Simulation summary

Formula & Space group & Case & Functional & Result \\
\hline
Ir₄Mg₇La₃ & C2/m, monoclinic & (401̄) slab & DFT (r2SCAN) & work function φ 2.81 eV \\
BeZnTe₂ & I4̄2d, tetragonal & temperature: 300 & DFT (r2SCAN) & κL along the highest-κ direction at 300 K (r2SCAN, BTE) 16.05 W/(m K); lattice contribution to the thermal conductivity at 300 K (directional average, single isotope per element, r2SCAN + BTE) 16.69 W/(m K); four-phonon scattering fraction for heat-carrying modes at 300 K from the Boltzmann transport equation with r2SCAN 9.1 %; phonon mean free path at 50% cumulative lattice thermal conductivity at 300 K (BTE, r2SCAN) 180.3 nm; lattice thermal conductivity along the a axis at 300 K from the Boltzmann transport equation with r2SCAN 16.05 W/(m K); κ_lat,b (300 K, BTE, r2SCAN) 16.05 W/(m K) \\